We ran r2SCAN on a silver atom occupying a platinum lattice site in MnP-type PtSi (1 in 16) and found that its average bond length at the dopant site (10 nearest neighbors) is 2.711 Å and its ΔV/V (per-atom volumes) is 0.714 %.
We ran r2SCAN on a hafnium atom occupying a silver lattice site in phi-AgIn2 (1 in 8) and found that its average bond length at the dopant site (10 nearest neighbors) is 2.992 Å and its ΔV/V (per-atom volumes) is 1.438 %.
When an arsenic atom occupying a tin lattice site (next to 6 Au, 2 In and 2 Pd) in Au4InPdSn2 (Pm) (1 in 8) is calculated with PBEsol (remark: doubtful: the result may have an error that comes from the set-up or the analysis), the average bond length at the dopant site (10 nearest neighbors) is 2.927 Å.
When a platinum atom occupying a copper lattice site (site 2 of 2) in Cu2MgZn10 (P-1) (1 in 4) is calculated with r2SCAN, the average bond length at the dopant site (10 nearest neighbors) is 2.607 Å and the ΔV/V (per-atom volumes) is 1.534 %.